DFT results

* perovskite CaTiO3 with 1 Ti for Ca and 1 Ca vacancy in 8 formula units, lowest arrangement found, stress-free, space group Pmm2, pseudocubic axes a ≤ b ≤ c: r2SCAN+rVV10 (remark: not checked against measurements; the perovskite cell's tilts and polarity may come from its cation order) mean bond angle at the anions that join octahedra 149.7 degrees